According to transition-state theory on rev-vdW-DF2//r2SCAN+rVV10, the reaction Mo(PhEt)2 → Mo(PhEt)* + PhEt* (Mo(PhEt)2 = bis(ethylbenzene)molybdenum) on bare Cu(111) (1.48 nm² cell, gas at 10 Pa) (remark: this method missed its lab check on sticking probabilities; a structure isn't fully relaxed; the path was followed in a higher electronic state; the saddle covers only part of the step) has a log10 of the reverse rate constant in s⁻¹ (250 °C) of -0.4.
According to transition-state theory on rev-vdW-DF2//r2SCAN+rVV10, the reaction Ru(EtCp)2 → C14H17Ru* + H* (by C-H scission; Ru(EtCp)2 = bis(ethylcyclopentadienyl)ruthenium) at a full inhibitor layer of (dimethylamino)trimethylsilane (bound by SiMe3(NMe2) → SiC5H14N* + ½ H2; 2.2 per nm²), less one molecule per cell, on clean ruthenium (101̄0) surface (0.92 nm² cell, gas at 10 Pa) (remark: not checked against measurements; its electronic state is in doubt; r2SCAN+rVV10's magnetism here may be an artefact; with estimated vibrations) has a log10 of the reverse rate constant in s⁻¹ (250 °C) of 3.4 and a log10 of the reaction probability per collision (250 °C) of 0.0.
According to transition-state theory on rev-vdW-DF2//r2SCAN+rVV10, the reaction Mo(cht)(CO)3 → C10H7MoO3* + H* (by C-H scission, on the surface's metal atoms; Mo(cht)(CO)3 = tricarbonyl(cycloheptatriene)molybdenum) on distorted bare cubic TaN(100) surface (1.54 nm² cell, gas at 10 Pa) (remark: this method missed its lab check on sticking probabilities; a structure isn't fully relaxed; its electronic state is in doubt; the ideal slab's distortion is peculiar to this cell) has a log10 of the reverse rate constant in s⁻¹ (250 °C) of 4.2 and a log10 of the reaction probability per collision (250 °C) of 0.0.
According to transition-state theory on rev-vdW-DF2//r2SCAN+rVV10, the reaction SiH3(NSi2H6) → SiH2(NSi2H6)* + H* at a full inhibitor layer of aniline (bound by aniline → C6H6N* + ½ H2; 4.5 per nm²) on pristine (100) surface of TiN (1.78 nm² cell, gas at 10 Pa) (remark: not checked against measurements; with estimated vibrations) has a log10 of the reverse rate constant in s⁻¹ (250 °C) of 12.9 and a log10 of the reaction probability per collision (250 °C) of -22.8.
According to transition-state theory on HSE06-D3(BJ)//r2SCAN+rVV10, the reaction O-H* + MoCl5 → O-MoCl4* + HCl on aminated m-HfO₂(001) (3.8 μ-NH₂ and 3.8 μ-OH per nm²) (1.06 nm² cell, gas at 10 Pa) (remark: r2SCAN+rVV10 missed its lab check on sticking probabilities; the slab has a lower form; with estimated vibrations) has a log10 of the reverse rate constant in s⁻¹ (250 °C) of 10.8 and a log10 of the reaction probability per collision (250 °C) of 0.0.
At the transition-state theory on HSE06-D3(BJ)//r2SCAN+rVV10 level, the reaction HfCl4 → HfCl3* + Cl* on amorphous Al2O3 with 7.2 F per nm² (1.11 nm² cell, gas at 10 Pa) (remark: r2SCAN+rVV10 missed its lab check on sticking probabilities; an unconfirmed saddle; one patch of a glass that a learned potential made; the slab has a lower form; with estimated vibrations) shows a log10 of the reverse rate constant in s⁻¹ (250 °C) of 7.2.
At the transition-state theory on rev-vdW-DF2//r2SCAN+rVV10 level, the reaction WF6 → WF5* + F* at a full inhibitor layer of acetic acid (bound by AcOH → C2H3O2* + ½ H2; 7.4 per nm²) on clean tungsten (110) surface (1.48 nm² cell, gas at 10 Pa) (remark: not checked against measurements; from a constrained structure, not a true saddle; the inhibitors move aside, over an unknown barrier; the top may be a constrained point on the way into the layer; with estimated vibrations) shows a log10 of the reverse rate constant in s⁻¹ (400 °C) of -2.6.
At the transition-state theory on optB88-vdW//r2SCAN+rVV10 level, the reaction MoF6 → MoF4* + F* + F* at a full inhibitor layer of pyridine (bound by pyridine → C5H4N* + ½ H2; 4.6 per nm²), less one molecule per cell, on bare Mo(110) (1.54 nm² cell, gas at 10 Pa) (remark: not checked against measurements; an unconfirmed saddle; the inhibitors move aside, over an unknown barrier; with estimated vibrations) shows a log10 of the reverse rate constant in s⁻¹ (400 °C) of 7.8 and a log10 of the forward rate per site in s⁻¹, ignoring the reverse reaction (400 °C) of 4.1.